compound	system	method	remark	apparent activation energy relative to the separated reactants [eV]	ΔE‡ (from the adsorbed state) [eV]	ΔETS = ETS(with inhibitor) − ETS(without inhibitor), best site on each surface [eV]
non-crystalline SiO₂ with 4.1 surface OH groups per square nanometer	reaction O-H* + MoCp2H2 → O-MoH(C5H5)2* + H2 (MoCp2H2 = bis(cyclopentadienyl)dihydridomolybdenum) at a full inhibitor layer of bis(dimethylamino)dimethylsilane (bound by SiMe2(NMe2)2 + H* → SiC4H12N* + C2H7N; 2.1 per nm²), A = 1.45 nm² per cell	rev-vdW-DF2//r²SCAN+rVV10	not checked against measurements; a spectator ligand has slipped on or left its metal; an unconfirmed saddle; one patch of a glass that a learned potential made; the slab has a lower form	2.31	3.08	2.10